Simulation summary

tetragonal Zr₂PbO₂ (#139), (1 0 3) facet by r2SCAN => specific surface energy 0.9 J m-2
Ag2SeO3 (P21/c), (110) surface by r2SCAN+rVV10 => specific surface energy 0.6 J m-2
orthorhombic Mn₄BiCsTe₃ (#38), (1 1 0) facet by r2SCAN+rVV10 => specific surface energy 0.6 J m-2
cubic VMgO₂ (#227), (1 0 0) facet by r2SCAN => specific surface energy 1.3 J m-2
orthorhombic BeCN₂ (#36), (1 1 0) facet by r2SCAN => specific surface energy 0.4 J m-2
Mg2TiNbO5N (P-1), (01-1) surface by r2SCAN => specific surface energy 1.2 J m-2
orthorhombic GaFeMn₂ (#44), (0 0 1) facet by r2SCAN => specific surface energy 1.8 J m-2
monoclinic Ti₂Sc₂O₇ (#12), (1 1 1) facet by r2SCAN => specific surface energy 1.0 J m-2
Cs3AuSn4 (P-4m2), (100) surface by r2SCAN => specific surface energy 0.2 J m-2
tetragonal AlNb₃ (#86), (1 1 0) facet by r2SCAN => specific surface energy 1.9 J m-2
orthorhombic Ga₅Fe₁₂V₆Ge (#65), (0 1 1) facet by r2SCAN => specific surface energy 2.3 J m-2
tetragonal VNbSe₈ (#89), (1 1 0) facet by r2SCAN => specific surface energy 0.0 J m-2
FeTe2 (Pnma), (001) surface, no spin by r2SCAN+rVV10 => specific surface energy 0.9 J m-2
tetragonal Na₇K₂Sb₃ (#139), (1 0 3) facet by r2SCAN (remark: may be polar) => specific surface energy 0.4 J m-2
tetragonal ZnLiAsSe₄ (#82), (3 0 1) facet by r2SCAN => specific surface energy 0.3 J m-2
monoclinic Fe₂V₂C₃ (#12), (2 0 3̄) facet by r2SCAN => specific surface energy 1.6 J m-2
orthorhombic MgB₂C₂ (#58), (1 0 0) facet by r2SCAN+rVV10 (remark: may be polar) => specific surface energy 2.0 J m-2
Ta3B (R-3c), (20-25) surface by r2SCAN => specific surface energy 2.8 J m-2
C40 NbGe₂, (0001) facet by r2SCAN => specific surface energy 1.9 J m-2
monoclinic Cs₂HgTe₂O₆ (#12), (1 1 1̄) facet by r2SCAN => specific surface energy 0.2 J m-2
tetragonal Mo₃ZrN (#123), (0 0 1) facet by r2SCAN => specific surface energy 2.0 J m-2
orthorhombic Cr₂CdSeS₃ (#44), (0 1 3) facet by r2SCAN (remark: may be polar) => specific surface energy 0.8 J m-2
monoclinic Cu₄RbCsF₁₂ (#4), (0 1 0) facet by r2SCAN+rVV10 => specific surface energy 0.6 J m-2
orthorhombic MgBaS₂ (#62), (1 0 1) facet by r2SCAN+rVV10 (remark: perhaps lowered by a distortion) => specific surface energy 0.7 J m-2
Sc3Hf2Co2Pd4In2Sb3 (I-4m2), (118) surface by r2SCAN+rVV10 => specific surface energy 1.7 J m-2
orthorhombic BeRuFe₃V₂Si (#25), (0 0 1) facet, without spin polarization by r2SCAN => specific surface energy 3.6 J m-2
MnCu4Ga (P-3m1), (0001) surface by r2SCAN => specific surface energy 1.1 J m-2
cubic WBa₃O₆ (#225), (2 1 0) facet by r2SCAN (remark: perhaps lowered by a distortion) => specific surface energy 0.4 J m-2
Cs2AgSbCl6 double perovskite (Fm-3m), (111) surface by r2SCAN => specific surface energy 0.2 J m-2
KBC2O6 (C2), (10-1) surface by r2SCAN => specific surface energy 0.6 J m-2
cubic AlW₂Ti (#225), (1 1 0) facet by r2SCAN (remark: perhaps lowered by a distortion) => specific surface energy 1.9 J m-2
hexagonal SrNaP (#189), (112̄1) facet by r2SCAN (remark: may be polar) => specific surface energy 0.7 J m-2